Compound; Space group; Case; Theory; Remark; Result
ordered ScGa0.5Al0.5O3; Cm; at the lattice parameters of In2GaAlO6; DFT-PBEsol; doubtful; hole effective mass mh* harmonically averaged over directions 2.405 mₑ
ordered In0.5Ga0.25Al0.25As; Pmm2; at the lattice parameters of In2GaAlSb4; DFT (LDA); -; calculated energy gap 0.00 eV
ScPtSb; F-43m; on the lattice of ScNiSb; DFT (LDA); -; calculated energy gap 0.83 eV
Ga3PAsSb; Cm; -; GW (G₀W₀@PBE); -; calculated direct gap Eg,dir 0.852 eV
NiCu2Li intermetallic; P4/mmm; -; DFT (LDA); -; heat of formation -0.02 eV atom⁻¹
MnBr2 (manganese bromide); -; sheet, +0.5% equibiaxial in-plane strain; r2SCAN0; -; EA 2.39 eV
ordered SnS1.5Se0.5; Pmc21; +2.4% [010] uniaxial strain; DFT (LDA); -; effective mass of electrons 0.30 mₑ
HCoS2; Cmcm; -; PET-OMat-S (machine-learned potential); -; V/N 14.0 Å^3/atom